PaOCl [R-3m, #166] | r²SCAN+rVV10 | net magnetic moment μ: 0.00 μ_B/atom
calcium thiosilicate [P2₁/m, #11] | r²SCAN shifted to the HSE06 gap | direct absorption edge (α = 1 μm⁻¹): 4.38 eV | theoretical absorption edge offset above E_g: 0.84 eV | direct absorption edge (α = 10 μm⁻¹): 4.86 eV | direct absorption coefficient at 589 nm: 0.00 per μm | limiting efficiency of a 0.5-micrometre-thick solar cell based on the direct absorption spectrum: 0.0 %